hexagonal Al3LaC3 (#194)
functional: r²SCAN+D3
calculated bandgap: 0.00 eV

tetragonal Ga4Ti2Lu (#139)
functional: r²SCAN
shear modulus G: 65.5 GPa
Young's modulus of elasticity: 163 GPa